Al (aluminum) (space group Fm$\bar{3}$m), (111) cleavage through a layer of substitutional Ca on Al sites, Ca areal density 3.63 nm⁻², i.e. 1 per 4 in-plane primitive cells, uncharged cell, interlayer spacing 2.30 Å at the cut | PBEsol on rescaled r2SCAN geometries (remark: not checked against measurements) | W$_{sep}$(with Ca) − W$_{sep}$(pure) per Ca atom for rigid cleavage: -0.28 eV | σ$_{max}$ of the rigid traction–separation curve (estimated at the r²SCAN peak position): 11.3 GPa | relative change in cohesive strength vs. the pure crystal (estimated at the r2SCAN peak-stress separation): -6.7 %